Simulation summary

* Cr-Ir compound CrIr5 (Cmmm, orthorhombic), W-on-Cr substitution (W_Cr), 1 out of 6: DFT-PBEsol density of states within about 0.4 eV of the Fermi energy 0.843 states/eV per atom, spin polarization near the Fermi level 14.25 %, net spin magnetization integrated over the cell 3.896 μB, maximum spin magnetic moment on a single atom 1.157 μB
* Rb2PBr5, (100) film, about 12 Å thick (on the ordered crystal's own axes), with Cl for the outermost Br: DFT (LDA) E_vac − E_CBM 3.5 eV
* Pb4F7I (Cmcm, orthorhombic), neutral Pb-site vacancy (V_Pb) (4-fold site), 24-atom host supercell, chemical potentials taken from the elemental phases: DFT-PBEsol E_f 5.1 eV
* GeSi2 (P2/m), B substituting for Si (next to 4 Si), 6.25% B: DFT-r2SCAN a-axis length 6.669 Å, unit cell dimension b 3.842 Å, c 9.440 Å, doped-site bond distance d_avg, averaged over the 4 nearest neighbours 2.099 Å, atomic volume change ΔΩ/Ω0 -3.707 %